Relaxed structures from a DFT study of C on As's site next to a vacancy of B in BAs (F-43m)

They can include metastable forms, forms that only their symmetry keeps from distorting, and reference structures, such as a clean host or a free molecule. Many lattices were held, and may come from another functional. Learned potentials proposed many of the starting structures, and made any amorphous part.

A supercell with the defect (31 As, 31 B and 1 C atoms, net moment 2 μB), relaxed in r2SCAN:
63
Lattice="0 9.569 0 -9.569 0 0 0 0 9.569" pbc="T T T"
B -4.745 0.023 0.006
B -4.767 4.782 0.015
B -7.202 7.14 0.011
B -2.4 7.145 0.025
B -0.15 4.518 0.149
B -2.141 2.561 0.159
C -0.909 3.299 0.909
As -8.373 1.191 1.154
As -3.512 1.246 1.202
As -5.973 3.587 1.194
As -8.428 5.9 1.206
As -3.597 5.969 1.232
As -5.988 8.38 1.191
As -1.201 8.353 1.201
B -0.157 2.559 2.138
B -7.19 0.017 2.398
B -4.759 2.412 2.383
B -7.174 4.79 2.393
B -0.025 7.146 2.4
B -4.793 7.184 2.401
B -2.393 9.566 2.393
As -1.202 1.246 3.512
As -8.423 3.599 3.512
As -5.975 1.206 3.58
As -3.608 3.614 3.607
As -5.991 5.989 3.591
As -1.232 5.97 3.598
As -8.383 8.365 3.575
As -3.592 8.381 3.592
B -0.006 0.023 4.744
B -7.196 2.401 4.746
B -4.785 0.013 4.785
B -2.383 2.412 4.759
B -4.789 4.809 4.788
B -0.015 4.782 4.766
B -7.189 7.181 4.786
B -2.403 7.184 4.792
As -8.366 1.189 5.954
As -3.579 1.206 5.975
As -5.984 3.589 5.984
As -1.194 3.587 5.973
As -8.379 5.976 5.979
As -3.591 5.989 5.991
As -5.978 8.374 5.979
As -1.19 8.38 5.989
B -2.399 0.017 7.19
B -9.559 2.378 7.16
B -4.746 2.401 7.196
B -7.186 4.781 7.187
B -2.393 4.79 7.173
B -0.011 7.14 7.203
B -4.786 7.181 7.189
B -7.175 9.565 7.175
As -5.954 1.189 8.366
As -1.154 1.192 8.374
As -8.371 3.545 8.371
As -3.512 3.6 8.423
As -1.206 5.9 8.428
As -5.978 5.976 8.38
As -8.367 8.346 8.367
As -3.575 8.365 8.383
B -7.16 2.377 9.558
B -9.564 9.547 9.564

A supercell with the defect (31 As, 31 B and 1 C atoms, net moment 2 μB), relaxed in HSE06:
63
Lattice="0 9.569 0 -9.569 0 0 0 0 9.569" pbc="T T T"
B -4.744 0.023 0.006
B -4.765 4.781 0.015
B -7.202 7.14 0.011
B -2.397 7.148 0.021
B -0.145 4.52 0.144
B -2.143 2.556 0.154
C -0.901 3.291 0.901
As -8.373 1.192 1.152
As -3.512 1.245 1.202
As -5.973 3.587 1.194
As -8.428 5.899 1.205
As -3.601 5.978 1.229
As -5.99 8.381 1.192
As -1.2 8.354 1.2
B -0.153 2.554 2.14
B -7.191 0.018 2.399
B -4.761 2.409 2.383
B -7.172 4.789 2.392
B -0.021 7.148 2.397
B -4.795 7.187 2.404
B -2.392 9.565 2.392
As -1.202 1.245 3.511
As -8.424 3.599 3.51
As -5.976 1.206 3.58
As -3.616 3.606 3.616
As -5.992 5.989 3.593
As -1.229 5.978 3.602
As -8.384 8.365 3.576
As -3.594 8.382 3.594
B -0.005 0.023 4.744
B -7.197 2.402 4.745
B -4.785 0.013 4.785
B -2.383 2.409 4.761
B -4.793 4.809 4.792
B -0.015 4.781 4.764
B -7.189 7.182 4.786
B -2.405 7.187 4.794
As -8.366 1.188 5.954
As -3.58 1.206 5.976
As -5.987 3.589 5.987
As -1.195 3.587 5.973
As -8.381 5.975 5.979
As -3.593 5.989 5.992
As -5.979 8.373 5.979
As -1.191 8.381 5.99
B -2.4 0.018 7.191
B -9.558 2.378 7.157
B -4.745 2.402 7.197
B -7.188 4.782 7.188
B -2.392 4.789 7.171
B -0.011 7.14 7.202
B -4.786 7.181 7.189
B -7.174 9.565 7.174
As -5.954 1.188 8.366
As -1.152 1.193 8.374
As -8.372 3.543 8.372
As -3.511 3.599 8.423
As -1.205 5.899 8.428
As -5.979 5.975 8.381
As -8.367 8.346 8.367
As -3.575 8.364 8.384
B -7.157 2.378 9.557
B -9.562 9.546 9.562

A supercell with the defect (31 As, 31 B and 1 C atoms, net moment 2 μB), relaxed in PBEsol:
63
Lattice="0 9.569 0 -9.569 0 0 0 0 9.569" pbc="T T T"
B -4.743 0.023 0.007
B -4.768 4.781 0.014
B -7.204 7.138 0.014
B -2.401 7.141 0.028
B -2.139 2.563 0.16
B -0.153 4.514 0.152
C -0.907 3.298 0.907
As -8.374 1.192 1.157
As -3.509 1.249 1.199
As -5.973 3.587 1.195
As -8.432 5.897 1.204
As -3.595 5.959 1.242
As -5.988 8.38 1.19
As -1.202 8.351 1.202
B -0.159 2.561 2.135
B -7.189 0.018 2.399
B -4.753 2.417 2.383
B -7.174 4.789 2.393
B -0.028 7.141 2.401
B -4.794 7.183 2.402
B -2.393 9.566 2.392
As -1.198 1.249 3.509
As -8.426 3.596 3.511
As -5.97 1.211 3.578
As -3.59 3.639 3.589
As -5.993 5.989 3.593
As -1.241 5.96 3.598
As -8.385 8.363 3.575
As -3.592 8.381 3.592
B -0.008 0.023 4.743
B -7.195 2.403 4.744
B -4.784 0.015 4.784
B -2.383 2.418 4.752
B -4.786 4.809 4.785
B -0.014 4.781 4.767
B -7.191 7.182 4.787
B -2.404 7.184 4.794
As -8.365 1.189 5.954
As -3.578 1.211 5.97
As -5.982 3.589 5.982
As -1.195 3.587 5.973
As -8.38 5.976 5.98
As -3.593 5.989 5.993
As -5.978 8.375 5.979
As -1.189 8.381 5.989
B -2.4 0.019 7.189
B -9.561 2.378 7.16
B -4.744 2.404 7.195
B -7.186 4.779 7.186
B -2.393 4.789 7.173
B -0.014 7.138 7.204
B -4.787 7.182 7.19
B -7.176 9.565 7.176
As -5.953 1.189 8.365
As -1.157 1.194 8.376
As -8.372 3.547 8.372
As -3.511 3.597 8.425
As -1.204 5.897 8.432
As -5.979 5.976 8.381
As -8.367 8.346 8.368
As -3.574 8.363 8.385
B -7.16 2.377 9.559
B -9.566 9.546 9.566

A supercell with the defect (31 As, 31 B and 1 C atoms, net moment 2 μB), relaxed in RPBE:
63
Lattice="0 9.569 0 -9.569 0 0 0 0 9.569" pbc="T T T"
B -4.744 0.023 0.008
B -4.766 4.78 0.016
B -7.204 7.138 0.014
B -2.401 7.139 0.029
B -2.143 2.564 0.162
B -0.155 4.519 0.154
C -0.913 3.303 0.913
As -8.375 1.194 1.159
As -3.51 1.249 1.198
As -5.973 3.587 1.194
As -8.432 5.898 1.203
As -5.987 8.379 1.19
As -1.202 8.351 1.201
As -3.585 5.949 1.25
B -0.16 2.562 2.14
B -7.189 0.017 2.399
B -4.752 2.418 2.383
B -7.174 4.789 2.393
B -0.03 7.139 2.4
B -4.791 7.181 2.401
B -2.392 9.566 2.392
As -1.198 1.25 3.509
As -8.425 3.596 3.511
As -5.969 1.211 3.578
As -3.581 3.646 3.581
As -5.992 5.989 3.592
As -1.25 5.95 3.586
As -8.386 8.361 3.575
As -3.592 8.381 3.592
B -0.008 0.024 4.744
B -7.196 2.403 4.745
B -4.784 0.014 4.784
B -2.383 2.418 4.751
B -4.785 4.808 4.784
B -0.016 4.781 4.765
B -7.191 7.182 4.786
B -2.402 7.181 4.791
As -8.365 1.19 5.954
As -3.578 1.211 5.969
As -5.981 3.589 5.981
As -1.195 3.587 5.973
As -8.381 5.976 5.978
As -3.592 5.989 5.992
As -5.978 8.375 5.978
As -1.189 8.379 5.987
B -2.4 0.017 7.189
B -9.561 2.378 7.161
B -4.745 2.403 7.195
B -7.186 4.78 7.186
B -2.393 4.789 7.173
B -0.014 7.138 7.204
B -4.787 7.181 7.19
B -7.176 9.565 7.176
As -5.953 1.189 8.365
As -1.158 1.195 8.377
As -8.373 3.55 8.373
As -3.511 3.596 8.425
As -1.203 5.898 8.432
As -5.977 5.976 8.382
As -8.367 8.347 8.368
As -3.574 8.361 8.386
B -7.161 2.378 9.56
B -9.566 9.547 9.566
